DFT results

formula, theory, remark, out-of-plane static permittivity of the film's bulk crystal, bulk-crystal electronic permittivity of the film material in the film's out-of-plane direction
"Fd-3m C(110) on P42/mnm IrO2(100), which rearranged", r2SCAN+rVV10, this method missed its lab check, 5.79, 5.79
yttrium scandate (001)/SRO(100) junction, r2SCAN+rVV10, this method missed its lab check, 23.9, 4.44
aluminum nitride (10-10)/ruthenium dioxide (110) junction, r2SCAN+rVV10, this method missed its lab check, 7.74, 4.19
cubic hafnium oxide (111) (distorted by relaxation)/cubic tantalum nitride (100) junction, r2SCAN+rVV10, this method missed its lab check, 31.9, 4.93
cubic zirconia(111)/1L-HfS2 junction, r2SCAN+rVV10, this method missed its lab check, 37.8, 5.33
strontium fluoride (111)/tungsten disilicide (110) junction, r2SCAN+rVV10, this method missed its lab check, 6.49, 2.18
tetragonal zirconia(001)/bcc tungsten(100) junction, r2SCAN+rVV10, this method missed its lab check, 18.1, 4.73
hafnium oxide (010) (Pbca)/bcc tungsten(100) junction, r2SCAN+rVV10, this method missed its lab check, 22.4, 4.88